Formula, Symmetry, Case, Theory, Remark, Result
Sn2SiGeO8, No. 71, "neutral Sn monovacancy, 24-atom supercell, referenced to the pure elements", LAK, doubtful: it includes the strain energy of another functional's geometry, formation energy 11.5 eV
Ga3AsSbP, No. 8, -, PBE+D3, -, hole mass (harmonic mean over directions) 0.102 m_e
Hf4Zr4SiCN6, No. 10, -, PBEsol, -, density of states within about 0.4 eV of the Fermi level 0.315 states/eV per atom
YScAlN3, P3m1, "neutral Al-on-Y antisite, 24-atom cell, from the pure elements", SevenNet-0 (machine-learned potential), -, formation energy 1.3 eV